Computed values

DFT-r2SCAN predicts that the (001) face of Mg3N7Zr4 (I4/mmm) has a work function of 2.57 eV.

DFT-r2SCAN predicts that the (310) face of GaS4Y5 (I4/m) has a work function of 2.84 eV.

DFT-r2SCAN predicts that the (111) face of B33 zirconium cobalt has a work function of 3.96 eV.

DFT-PBEsol predicts that the (103) surface of Sc3C2 (Fddd) has a work function of 3.44 eV.

DFT-r2SCAN gives the (01-12) surface of Ti3C2N (P-3m1) a work function of 3.68 eV.

DFT-r2SCAN predicts that the (10-11) face of Hf2Y (P6/mmm) has a work function of 3.62 eV.

DFT-r2SCAN gives the (11-1) face of C2TaZr2 (C2/c) a work function of 3.51 eV.

DFT-r2SCAN gives the (010) surface of Hf5As4 (Cmce) a work function of 3.65 eV.

DFT-r2SCAN gives the (211) face of As2Ni4Zr (P42/mnm) a work function of 4.51 eV.

DFT-r2SCAN predicts that the (100) face of Al4C4Ge (Pnnm) has a work function of 4.10 eV.

DFT-r2SCAN gives the (010) face of Au5Zn (Cmmm) a work function of 4.90 eV.

DFT-r2SCAN gives the (100) face of GeIrTa (Pnma) a work function of 4.38 eV.

DFT-r2SCAN gives the (0001) face of N2TeZr2 (P-3m1) a work function of 5.18 eV.

DFT-r2SCAN gives the (010) surface of LaIr2Ga3 (Cmcm) a work function of 3.76 eV.

DFT-r2SCAN predicts that the (0001) face of Ag2Al2CGa (P-3m1) has a work function of 4.17 eV.

DFT-r2SCAN gives the (10-12) surface of GaHf3N2 (P63/mmc) a work function of 3.49 eV.

DFT-r2SCAN predicts that the (0001) surface of CaCuP (P63/mmc) has a work function of 2.04 eV.

r2SCAN+rVV10 predicts that the (10-12) surface of Li2Rh3Sn (P-3m1) has a work function of 3.95 eV.

DFT-r2SCAN gives the (210) face of CsCl-type HfOs a work function of 3.99 eV.

DFT-r2SCAN predicts that the (110) face of monoclinic B3Ni4 (non-spin-polarized) has a work function of 4.99 eV.

DFT-r2SCAN gives the (0001) face of Ge3Rh5 (P63/mcm) (alternate slab termination) a work function of 4.46 eV.

DFT-r2SCAN gives the (114) face of Rh2TeZn (I4/mmm) a work function of 4.46 eV.

DFT-r2SCAN gives the (012) face of MgMnO4 (P-1) a work function of 6.66 eV.

DFT-r2SCAN gives the (107) surface of NiCu2Be2 (I4/mmm) (no spin) a work function of 4.89 eV.

DFT-r2SCAN gives the (13-41) face of MoW7 (R-3m) a work function of 4.27 eV.

r2SCAN+rVV10 gives the (110) surface of Ca3SbO (Pm-3m) a work function of 3.10 eV.

DFT-r2SCAN predicts that the (213) face of AuPd (I41/amd) has a work function of 5.26 eV.

DFT-r2SCAN gives the (110) face of L10 iron palladium (P4/mmm) a work function of 4.50 eV.

DFT-r2SCAN predicts that the (041) surface of Ni2IrGa3 (Cmmm) (no spin) has a work function of 4.74 eV.

DFT-r2SCAN gives the (110) surface of Sc2TaN2 (P4/nmm) a work function of 3.35 eV.

DFT-r2SCAN predicts that the (001) surface of YPd (Pnma) has a work function of 3.18 eV.

DFT-r2SCAN gives the (031) face of CoMnTi (Imma) a work function of 3.86 eV.